ordered Ba₀.₂₅Sr₁.₇₅ZnS₃ (Pm, no. 6) was studied in LDA (remark: doubtful: it includes the strain energy of another functional's geometry), where its energy of mixing from Sr2ZnS3 and Ba2ZnS3 in the Pnma structure equals 0.780 meV/atom.